DFT results

Compound & Case & Theory & Remark & Quadrupole coupling C_Q of ¹⁷O [MHz] \\
\hline
a-InGaZnO4 & O atom (bonded to 1 In and 3 Zn; 3.88 Å from the defect) at an O vacancy (charge +2; the missing O was bonded to 1 In, 1 Ga and 1 Zn; nearest metals Ga at 2.1 Å, Zn at 2.1 Å, In at 2.5 Å, Ga at 3.0 Å and Zn at 3.4 Å) & HSE06 on r²SCAN geometries & such values missed their lab check; a learned potential made the glass; the sign means little, as η is near 1 & -2.51 \\